First-principles data

LAK on r2SCAN geometries run on cubic BN (F-43m) with Ge on 6.25% of the B sites (5.3×10²¹ cm⁻³), periodic array of neutral dopants, at the undoped r2SCAN lattice, no spin-orbit coupling (remark: not checked against measurements) finished: Fermi energy referenced to the CBM (RBA, dopant-free host, same electron density) = 1.097 eV, density of states at the Fermi energy for a rigid-band model of the pristine host with equal electron density = 8.2e+21 per eV per cm³
LC-ωPBE-D3(BJ)/SMD//B3LYP-D4 run on Si(GeH3)3-H + H2SO5 reaction (aqueous Si-H oxidation, cluster model of SiGe), extra explicit H2O: 3, etchant: 1 M and preassociated, oxidation: single-step (remark: this method missed its lab check; the change with temperature is unreliable; B3LYP-D4 and ωB97M-V disagree, so the saddle may be misplaced) finished: log10 of the pseudo-first-order Eyring rate constant per bond in s⁻¹ at 80 °C and 1 mol/L preassociated etchant = -10.9, log10 of the pseudo-first-order Eyring rate constant per bond in s⁻¹ at 130 °C and 1 mol/L preassociated etchant = -9.1